Simulation summary

formula, system, theory, remark, ΔG‡ at 80 °C (maximum rise in G from the reactants or any prior minimum) [kJ/mol], log10 of the Eyring rate constant per bond (s⁻¹) at 80 °C and 1 M preassociated etchant
the aqueous cleavage of the In-N bond of In(OH)F(H2O)-NHIn(OH)2(H2O) (a cluster model of InN) by HCl, "3 further explicit waters, etchant at 1 mol/L, its parts already together, a path on which the metal first binds the new group", ωB97M-V/SMD//B3LYP-D4, "this method missed its lab check; the change with temperature is unreliable; the metal has fewer neighbors than in many solids, so may react far more easily than its film; the metal may hold too few waters; ωB97M-V's barriers on metals are below measured ones; forms with a further bridge, which can be much lower, were left out", 69.7, 2.6